DFT results

## hexagonal intermetallic Zr3Rh2PtZn3 in P-62m, #189
r²SCAN results
field gradient Vzz (Zr): -2.20 ×10²¹ V/m²
field gradient's asymmetry (Zr): 0.86
quadrupole coupling size (Zr): 9.36 MHz
highest NQR line (Zr): 2.54 MHz
field gradient Vzz (Rh): 13.1 ×10²¹ V/m²
field gradient's asymmetry (Rh): 0.00

## monoclinic K2MgZrMo4O16 in C2/m, #12
r²SCAN results
field gradient Vzz (K): -2.54 ×10²¹ V/m²
field gradient's asymmetry (K): 0.06
quadrupole coupling size (K): 3.70 MHz
highest NQR line (K): 1.85 MHz
field gradient Vzz (Mg): 0.64 ×10²¹ V/m²
field gradient's asymmetry (Mg): 0.04